Simulation summary

Q: What does r2SCAN with HSE06 band edges give for a bromine atom occupying a sulfur lattice site in triclinic Mo3MgS4 (space group P-1) (most favourable growth environment for this defect, position 2i, (x, y, z) = (0.21, 0.67, 0.2))?
A: The formation energy E_f of the defect with charge +1 for a Fermi level at the top of the valence band is 0.56 eV, the formation energy E_f of the defect with charge 0 for a Fermi level at the top of the valence band is 2.42 eV and the formation energy E_f of the defect with charge -1 for a Fermi level at the top of the valence band is 4.35 eV.

Task: estimate the r2SCAN result for the (110) surface plane of orthorhombic AuGd (space group Cmcm) (top layer Au, then Gd).
Answer: mean in-plane tensile surface stress 0.9 N/m

Task: estimate the r2SCAN with HSE06 band edges result for Cd vacancy in Cd2SiAs4 (space group Pnma) (in the growth that favours it most) (remark: further charges may be stable).
Answer: formation energy E_f of the defect with charge 0 for a Fermi level at the top of the valence band 1.09 eV, formation energy E_f of the defect with charge -1 for a Fermi level at the top of the valence band 1.11 eV and formation energy E_f of the defect with charge -2 for a Fermi level at the top of the valence band 1.19 eV

Q: What does r2SCAN give for F migration by the vacancy mechanism in MgO (space group Fm-3m) (rock-salt, on O's site, paired with a vacancy of O, charge +3) (remark: The guest and the vacancy have formal charges of one sign, so they may repel, and be kept together only by the definition)?
A: The migration barrier in all three dimensions is 1.60 eV and the energy at the top of the highest solute-atom jump is 1.34 eV.

Task: estimate the r2SCAN result for the (110) surface of ZnGeAsP (space group I212121) (ending in ZnGeP2 over ZnGeAs2, from the bulk band edges).
Answer: conduction band minimum below the vacuum level 4.07 eV

Task: estimate the r2SCAN with HSE06 band edges result for a native oxygen interstitial in triclinic Hf3CeO8 (space group P-1) (in the growth regime where the defect forms most readily).
Answer: formation energy (EF = Eg/2) 2.27 eV

Q: What does DD-RSH-CAM give for a magnesium-on-aluminum antisite in trigonal Al2Mg2Se5 (space group P-3m1) (remark: further charges may be stable)?
A: The acceptor level (0/−) above Ev is 0.56 eV and the acceptor level (0/−) below Ec is 2.14 eV.

Task: estimate the r2SCAN+U result for the (101) surface plane of triclinic Cu3Mn2F12·12H2O (space group P-1) (top layer FH2O, then O, from the bulk band edges).
Answer: IP 6.85 eV

Q: What does r2SCAN give for chlorine diffusing interstitially in rutile SnO2 (charge state +1) (remark: this method missed its lab check)?
A: The migration energy Em parallel to [0 0 1] is 0.65 eV.

Q: What does HSE06 give for the (100) surface plane of tetragonal Mo2Gd2O7 (space group I4_1/a) (top layer half a plane of O, then half a plane of GdMo, half a plane of O and GdMoO3, from the bulk band edges)?
A: The conduction band minimum below the vacuum level is 3.06 eV.

Q: What does r2SCAN with HSE06 band edges give for a hydrogen interstitial defect in tetragonal ordered AlAs0.5P0.5 (space group P-4m2) (in the growth regime where the defect forms most readily)?
A: The formation energy E_f of the defect with charge +1 for a Fermi level at the top of the valence band is 0.90 eV and the formation energy E_f of the defect with charge -1 for a Fermi level at the top of the valence band is 3.24 eV.

Task: estimate the HSE06 result for the complex formed by a lanthanum atom occupying an aluminum lattice site and a carbon atom occupying an aluminum lattice site in corundum (Al2O3) (remark: the host may rearrange around C_Al(-2)).
Answer: complex binding energy (C_Al²⁻ + La_Al⁰ -> (C_Al-La_Al)²⁻, energy cost of separating the pair) 1.29 eV

Task: estimate the HSE06 result for O vacancy in NaBr·2H2O (space group P21/c) (site 4e at 0.21 0.69 0.83) (remark: further charges may be stable).
Answer: transition level (2+/0) above Ev 1.18 eV and transition level (2+/0) below Ec 4.56 eV

Q: What does r2SCAN give for the Ge–Ti antisite pair in orthorhombic TiGeO4 (space group Cmmm) (charge: 0)?
A: The close anti-site pair energy is 0.37 eV.

Q: What does r2SCAN+rVV10 give for orthorhombic PbO (space group Pnma)?
A: The E_exfol is 22.4 meV/Å², the E_exf per atom is 70 meV/atom and the monolayer ionization energy is 5.10 eV.

Q: What does r2SCAN give for the (101) surface plane of tetragonal Ni2ScSi2 (space group I4/mmm) (top layer Ni, then Si)?
A: The electron work function is 4.92 eV.

Q: What does r2SCAN+rVV10 give for rhombohedral CrGeOS (space group R3m)?
A: The basal spacing of the crystal is 7.66 Å and the closest interlayer contact distance is 3.52 Å.

Q: What does r2SCAN+rVV10 with HSE06 band edges give for Cl on O's site in Sr3SiO (space group Pnma)?
A: The donor level (+/0) above Ev is 0.70 eV and the donor level (+/0) below Ec is 0.01 eV.

Task: estimate the HSE06 result for the (001) surface plane of stannite-type ZnCu2GeS4 (top layer half a plane of Cu, then 2 S, from the bulk band edges).
Answer: IP 5.30 eV

Task: estimate the r2SCAN+rVV10 result for LaMgGeBr (space group R-3m).
Answer: NN Mg–Ge separation 2.74 Å, NN La–Ge separation 3.04 Å and NN La–Br separation 3.12 Å

Q: What does r2SCAN+U give for the (0001) surface plane of rhombohedral CoLa2Ba2Te2O12 (space group R-3) (top layer Ba, then 3 O, from the bulk band edges)?
A: The IP is 4.29 eV.

Task: estimate the r2SCAN result for the (11-20) surface plane of rhombohedral MnCN2 (space group R-3m) (top layer MnCN2, then MnCN2, from the bulk band edges).
Answer: IP 4.54 eV

Task: estimate the r2SCAN result for the (001) surface of TiNi2Cu (space group Pmmn) (ending in 2 Ni over Cu).
Answer: surface formation energy 2.13 J m⁻²

Task: estimate the PBE0 result for an oxygen divacancy in monoclinic ZrO2 (space group P2_1/c).
Answer: transition level (4+/3+) above Ev 3.70 eV, triple donor level (3+/2+) above Ev 3.91 eV, double donor level (2+/+) above Ev 4.13 eV, donor level (+/0) above Ev 4.43 eV, acceptor level (0/−) above Ev 5.14 eV and double acceptor level (−/2−) above Ev 5.42 eV

Q: What does r2SCAN give for the (001) surface plane of monoclinic SrCaSnP2O8 (space group P2_1/m) (top layer Sn, then O)?
A: The surface formation energy is 0.08 J m⁻².

Task: estimate the r2SCAN result for a neutral nitrogen vacancy in cubic ordered Hf0.75Ti0.25N (space group Pm-3m) (3d position, fractional coordinates 0.5, 0, 0, N-rich chemical potential).
Answer: unrelaxed E_form 3.45 eV and total moment difference (final − initial) 0.0 μB

Task: estimate the HSE06 result for the (001) surface of YCrO3 (space group Pnma) (ending in 2 O over O, from the bulk band edges).
Answer: IP 6.08 eV

Task: estimate the HSE06 result for the (010) surface plane of orthorhombic Zn2La2O5 (space group Pnma) (top layer ZnO, then O, from the bulk band edges).
Answer: IP 5.37 eV

Q: What does r2SCAN+rVV10 give for the (001) surface plane of orthorhombic AlSr3Sb3 (space group Cmce) (top layer Sr, then 2 Sr)?
A: The surface formation energy is 0.47 J m⁻².

Task: estimate the r2SCAN with HSE06 band edges result for an arsenic vacancy in monoclinic Cd2Na3AsO6 (space group C2/m) (in the growth regime where the defect forms most readily).
Answer: formation energy E_f of the defect with charge +1 for a Fermi level at the top of the valence band 3.66 eV, formation energy E_f of the defect with charge 0 for a Fermi level at the top of the valence band 4.49 eV, formation energy E_f of the defect with charge -1 for a Fermi level at the top of the valence band 5.96 eV, formation energy E_f of the defect with charge -2 for a Fermi level at the top of the valence band 8.00 eV, formation energy E_f of the defect with charge -3 for a Fermi level at the top of the valence band 10.06 eV and formation energy E_f of the defect with charge -4 for a Fermi level at the top of the valence band 12.54 eV

Q: What does r2SCAN give for the (11-20) surface plane of trigonal Al2MgO4 (space group P3m1) (top layer half a plane of AlO2, then MgAlO2)?
A: The offset of occupied surface levels above the VB edge is 0.84 eV, the bulk CBM minus lowest unoccupied surface-state energy is 1.17 eV and the mean in-plane tensile surface stress is -0.2 N/m.

Task: estimate the r2SCAN+rVV10 result for a neutral Hg vacancy in K4HgAs2 (space group R-3m) (Hg-rich) (remark: ends as As on Hg's site beside a vacancy of As).
Answer: total moment difference (final − initial) 0.0 μB